{"compound": "Na₂LiAcBr₆", "space_group": "R3, #146", "method": "r2SCAN+rVV10 shifted to the HSE06 gap", "refractive index at long wavelengths": 1.77, "electronic permittivity": 3.13, "refractive index at 589 nm": 1.80, "birefringence at long wavelengths": 0.006, "birefringence at 589 nm": 0.007, "Abbe number": 33}
{"compound": "Ba2YAlS5", "space_group": "Cmc21", "method": "r2SCAN+rVV10 shifted to the HSE06 gap", "refractive index at long wavelengths": 2.21, "electronic permittivity": 4.91, "refractive index at 589 nm": 2.30, "birefringence at long wavelengths": 0.037, "birefringence at 589 nm": 0.043, "Abbe number": 18}
{"compound": "KYO₂", "space_group": "P6₃/mmc, #194", "method": "r2SCAN shifted to the HSE06 gap", "refractive index at long wavelengths": 1.81, "electronic permittivity": 3.26, "refractive index at 589 nm": 1.83, "birefringence at long wavelengths": 0.068, "birefringence at 589 nm": 0.073, "Abbe number": 41}
{"compound": "Cs2Na3H5", "space_group": "C2/m", "method": "r2SCAN shifted to the HSE06 gap", "refractive index at long wavelengths": 1.68, "electronic permittivity": 2.81, "refractive index at 589 nm": 1.73, "birefringence at long wavelengths": 0.018, "birefringence at 589 nm": 0.021, "Abbe number": 18}
{"compound": "TiSiTe3", "space_group": "R-3", "method": "r2SCAN+rVV10 shifted to the HSE06 gap", "refractive index at long wavelengths": 3.45, "electronic permittivity": 11.9, "refractive index at 589 nm": 3.19, "birefringence at long wavelengths": 0.927, "birefringence at 589 nm": 0.749, "onset of direct absorption at 1 per μm [eV]": 1.41}
{"compound": "PaON", "space_group": "F-43m, #216", "method": "r2SCAN shifted to the HSE06 gap", "refractive index at long wavelengths": 2.70, "electronic permittivity": 7.28, "refractive index at 589 nm": 2.85, "Abbe number": 14, "onset of direct absorption at 1 per μm [eV]": 3.65, "theoretical onset above band gap [eV]": 0.20}
{"compound": "Sr2FeNbO6", "space_group": "P4/mmm", "method": "r2SCAN+U shifted to the HSE06 gap", "refractive index at long wavelengths": 2.16, "electronic permittivity": 4.68, "refractive index at 589 nm": 2.25, "birefringence at long wavelengths": 0.004, "birefringence at 589 nm": 0.007, "Abbe number": 19}
{"compound": "C₁₂H₁₅Cl₂NO₂S", "space_group": "Cc, #9", "method": "r2SCAN+rVV10 shifted to the HSE06 gap", "refractive index at long wavelengths": 1.70, "electronic permittivity": 2.89, "refractive index at 589 nm": 1.73, "birefringence at long wavelengths": 0.021, "birefringence at 589 nm": 0.026, "Abbe number": 30}
{"compound": "LaAlNpO6", "space_group": "P-31c", "method": "r2SCAN shifted to the HSE06 gap", "refractive index at long wavelengths": 2.02, "electronic permittivity": 4.08, "refractive index at 589 nm": 2.07, "birefringence at long wavelengths": 0.098, "birefringence at 589 nm": 0.109, "Abbe number": 28}
{"compound": "Ba2Ce3O8", "space_group": "C2/m", "method": "r2SCAN shifted to the HSE06 gap", "refractive index at long wavelengths": 1.94, "electronic permittivity": 3.78, "refractive index at 589 nm": 1.99, "birefringence at long wavelengths": 0.146, "birefringence at 589 nm": 0.166, "Abbe number": 25}
{"compound": "Cs₃Ca₂H₇", "space_group": "Cmmm, #65", "method": "r2SCAN+rVV10 shifted to the HSE06 gap", "refractive index at long wavelengths": 1.76, "electronic permittivity": 3.09, "refractive index at 589 nm": 1.81, "birefringence at long wavelengths": 0.007, "birefringence at 589 nm": 0.011, "Abbe number": 21}
{"compound": "C₁₀H₁₄O₂", "space_group": "P2₁, #4", "method": "r2SCAN+rVV10 shifted to the HSE06 gap", "refractive index at long wavelengths": 1.68, "electronic permittivity": 2.82, "refractive index at 589 nm": 1.71, "birefringence at long wavelengths": 0.233, "birefringence at 589 nm": 0.263, "Abbe number": 29}
{"compound": "Tl₂Fe₂Cl₇", "space_group": "Cm, #8", "method": "r2SCAN+U+rVV10 shifted to the HSE06 gap", "refractive index at long wavelengths": 1.87, "electronic permittivity": 3.49, "refractive index at 589 nm": 1.94, "birefringence at long wavelengths": 0.018, "birefringence at 589 nm": 0.026, "onset of direct absorption at 1 per μm [eV]": 2.90}
{"compound": "AgBi(SeO₄)₂", "space_group": "I-4, #82", "method": "r2SCAN shifted to the HSE06 gap", "refractive index at long wavelengths": 2.07, "electronic permittivity": 4.29, "refractive index at 589 nm": 2.13, "birefringence at long wavelengths": 0.020, "birefringence at 589 nm": 0.018, "Abbe number": 24}
{"compound": "C₁₇H₁₅BrO₃", "space_group": "P-1, #2", "method": "r2SCAN+rVV10 shifted to the HSE06 gap", "refractive index at long wavelengths": 1.89, "electronic permittivity": 3.58, "refractive index at 589 nm": 2.07, "birefringence at long wavelengths": 0.376, "birefringence at 589 nm": 0.693, "onset of direct absorption at 1 per μm [eV]": 2.57}
{"compound": "CaZn₃Sn₄O₁₂", "space_group": "Im-3, #204", "method": "r2SCAN shifted to the HSE06 gap", "refractive index at long wavelengths": 1.96, "electronic permittivity": 3.86, "refractive index at 589 nm": 2.01, "Abbe number": 31, "onset of direct absorption at 1 per μm [eV]": 3.97, "theoretical onset above band gap [eV]": 0.82}
{"compound": "BaCa₂V₂O₈", "space_group": "R-3m, #166", "method": "r2SCAN shifted to the HSE06 gap", "refractive index at long wavelengths": 2.00, "electronic permittivity": 3.99, "refractive index at 589 nm": 2.04, "birefringence at long wavelengths": 0.027, "birefringence at 589 nm": 0.029, "Abbe number": 30}
{"compound": "Ce₂MgN₂Se₂", "space_group": "C2/m, #12", "method": "r2SCAN shifted to the HSE06 gap", "refractive index at long wavelengths": 3.06, "electronic permittivity": 9.39, "refractive index at 589 nm": 3.97, "birefringence at long wavelengths": 0.278, "birefringence at 589 nm": 0.299, "onset of direct absorption at 1 per μm [eV]": 1.84}
{"compound": "Ca₂AlGeP", "space_group": "P2₁/m, #11", "method": "r2SCAN shifted to the HSE06 gap", "refractive index at long wavelengths": 3.40, "electronic permittivity": 11.5, "refractive index at 589 nm": 4.05, "birefringence at long wavelengths": 0.386, "birefringence at 589 nm": 0.217, "onset of direct absorption at 1 per μm [eV]": 1.24}
{"compound": "Sr₂MnHfO₆", "space_group": "C2/m, #12", "method": "r2SCAN+U shifted to the HSE06 gap", "refractive index at long wavelengths": 2.17, "electronic permittivity": 4.70, "refractive index at 589 nm": 2.25, "birefringence at long wavelengths": 0.007, "birefringence at 589 nm": 0.008, "Abbe number": 19}
{"compound": "CdPd(CN)₆", "space_group": "Fm-3m, #225", "method": "r2SCAN shifted to the HSE06 gap", "refractive index at long wavelengths": 1.55, "electronic permittivity": 2.41, "refractive index at 589 nm": 1.58, "Abbe number": 33, "onset of direct absorption at 1 per μm [eV]": 5.97, "theoretical onset above band gap [eV]": 0.17}
{"compound": "Se", "space_group": "Cc, #9", "method": "r2SCAN+rVV10 shifted to the HSE06 gap", "refractive index at long wavelengths": 2.49, "electronic permittivity": 6.18, "refractive index at 589 nm": 2.88, "birefringence at long wavelengths": 0.287, "birefringence at 589 nm": 0.541, "onset of direct absorption at 1 per μm [eV]": 2.40, "measured": "Se (amorphous): electronic permittivity = 5.95 (square of refractive index); Se (red amorphous): refractive index = 2.92; Se (trigonal, P3121): size of the birefringence = 1.04"}
{"compound": "monoclinic FeNbO₄", "space_group": "P2/c, #13", "method": "r2SCAN+U shifted to the HSE06 gap", "refractive index at long wavelengths": 2.34, "electronic permittivity": 5.47, "refractive index at 589 nm": 2.44, "birefringence at long wavelengths": 0.137, "birefringence at 589 nm": 0.168, "Abbe number": 17}
{"compound": "Rb₂CaEuBi₂", "space_group": "P-4m2, #115", "method": "r2SCAN+rVV10 shifted to the HSE06 gap", "refractive index at long wavelengths": 2.45, "electronic permittivity": 5.99, "refractive index at 589 nm": 2.71, "birefringence at long wavelengths": 0.060, "birefringence at 589 nm": 0.140, "onset of direct absorption at 1 per μm [eV]": 1.54}